[SevenNet-l3i5 (machine-learned potential)] BaCrS₃ [P6₃/mmc, no. 194] (remark: without LO-TO splitting): highest optical phonon frequency at Γ = 350 cm^-1
[MACE-MPA-0 (machine-learned potential)] Ta2WMn [Pmma] (remark: without LO-TO splitting): highest optical phonon frequency at Γ = 263 cm^-1
[PET-OMat-S (machine-learned potential)] NbVB [I4/mmm, no. 139] (remark: without LO-TO splitting): highest optical phonon frequency at Γ = 521 cm^-1
[SevenNet-l3i5 (machine-learned potential)] CsLiCdO₂ [P1̄, no. 2] (remark: without LO-TO splitting): highest optical phonon frequency at Γ = 467 cm^-1
[PET-MAD-S 1.6 (machine-learned potential)] Mg₄Pd₅Au [P4/mmm, no. 123] (remark: without LO-TO splitting): highest optical phonon frequency at Γ = 306 cm^-1
[PBEsol] CaPt₃Si [I4mm, no. 107] (remark: without LO-TO splitting): highest optical phonon frequency at Γ = 477 cm^-1
[MACE-MPA-0 (machine-learned potential)] SrCaNiZn [R3m, no. 160] (remark: without LO-TO splitting): highest optical phonon frequency at Γ = 191 cm^-1
[PET-OMat-S (machine-learned potential)] Ti2Se3 [P21/m] (remark: without LO-TO splitting): highest optical phonon frequency at Γ = 311 cm^-1
[PBEsol] TiRu₅Al₄ [P4/mmm, no. 123] (remark: without LO-TO splitting): highest optical phonon frequency at Γ = 352 cm^-1
[PBEsol] Sn₂Se₃ [Pnma, no. 62] (remark: without LO-TO splitting): highest optical phonon frequency at Γ = 214 cm^-1
[PET-OMAD-S (machine-learned potential)] ZrPdAg [P6₃/mmc, no. 194] (remark: without LO-TO splitting): highest optical phonon frequency at Γ = 187 cm^-1
[MACE-MPA-0+D3(BJ) (machine-learned potential)] CaOCl [C2/m] (remark: without LO-TO splitting): highest optical phonon frequency at Γ = 939 cm^-1
[rVV10] NiTa₂F₁₂ [P1̄, no. 2] (remark: without LO-TO splitting): highest optical phonon frequency at Γ = 701 cm^-1
[PBEsol] FrLuSe2 [R-3m] (remark: without LO-TO splitting): highest optical phonon frequency at Γ = 167 cm^-1
[PBEsol] NiSbTe [P2₁3, no. 198] (remark: without LO-TO splitting): highest optical phonon frequency at Γ = 210 cm^-1
[PBEsol] Ta₈V [I4/mmm, no. 139] (remark: without LO-TO splitting): highest optical phonon frequency at Γ = 206 cm^-1
[PET-OMAD-S (machine-learned potential)] In₂AlAs₂Sb [Cm, no. 8] (remark: without LO-TO splitting): highest optical phonon frequency at Γ = 333 cm^-1
[PBEsol] MnNi₅ [P6̄2m, no. 189] (remark: without LO-TO splitting): highest optical phonon frequency at Γ = 301 cm^-1
[MACE-MPA-0 (machine-learned potential)] Y₂FeNiGe₄ [Amm2, no. 38] (remark: without LO-TO splitting): highest optical phonon frequency at Γ = 281 cm^-1
[PET-OMat-S (machine-learned potential)] Ta₃NbP₄ [Imm2, no. 44] (remark: without LO-TO splitting): highest optical phonon frequency at Γ = 411 cm^-1
[PET-OMAD-S (machine-learned potential)] Ti4CuAl3 [R3m] (remark: without LO-TO splitting): highest optical phonon frequency at Γ = 320 cm^-1
[MACE-MPA-0 (machine-learned potential)] MgZr3N4 [I4/mmm] (remark: without LO-TO splitting): highest optical phonon frequency at Γ = 450 cm^-1
[LDA] HgZn₂Te₃ [Imm2, no. 44] (remark: without LO-TO splitting): highest optical phonon frequency at Γ = 194 cm^-1
[PET-OMAD-S (machine-learned potential)] BaY3Ru [P63/mmc] (remark: without LO-TO splitting): highest optical phonon frequency at Γ = 210 cm^-1